| Crystal | Space group | Case | Theory | Result | lab value |
|---|---|---|---|---|---|
| Al6Sr4O11Te | No. 8 | - | r²SCAN | calculated band gap 3.13 eV | - |
| cesium tetrathiomolybdate | No. 62 | - | r²SCAN+rVV10 | magnetization M 0.00 μ_B/atom | - |
| In3CdSb4 | No. 215 | - | r²SCAN | magnetization M 0.00 μ_B/atom | - |
| 1T-Nb2CS2 | No. 164 | - | r²SCAN, from the Fermi surface | average plasma frequency 3.89 eV | - |
| o-silicon diphosphide | No. 55 | temperature: 300, bands: hse06, carriers: holes, doping: 19 | r²SCAN's bands fitted to HSE06's (with spin-orbit coupling) | SOC-included HSE06 gap of the input bands 2.03 eV | - |
| yttrium niobate | No. 13 | - | HSE06 | calculated minimum vertical gap between the valence and conduction bands 5.43 eV; crystal density 5.60 g/cm³; energy above the convex hull of competing phases -95 meV/atom | YNbO4 (C2/c): band gap = 4.1 eV, density = 5.52 g/cm³ |
| Hf2CuSe4Br | No. 164 | - | r²SCAN | electron band mass 0.60 m₀ | - |
| Tc4ZrLu | No. 216 | - | r²SCAN | magnetization M 0.00 μ_B/atom | - |